Task: estimate the DFT-r2SCAN result for BeLiVO$_{4}$ [I-4] (+0.75% biaxial strain in the (100) plane).
Answer: volume per atom 11.1 Å^3/atom

Task: estimate the DFT-PBEsol result for CuZrGe [I4/mmm].
Answer: volume per atom 15.9 Å^3/atom